Computed values

Si vacancy near the interface of SiO2 on the polar faces of 4H-SiC (model 3), 3.2 Å into 4H-SiC from interface 1 (Si face, (0001), 4H-SiC/SiO2), site bonded to 4 C
functional: TASK
remark: one site in one model; the defect moves or rebonds away from this site; a broken-symmetry spin state; the same calculation in HSE06 missed its lab check
U_eff = E(q+1) + E(q−1) − 2E(q) at q = +1: 0.71 eV
U_eff = E(q+1) + E(q−1) − 2E(q) at q = 0: -0.84 eV
U_eff = E(q+1) + E(q−1) − 2E(q) at q = -1: 0.85 eV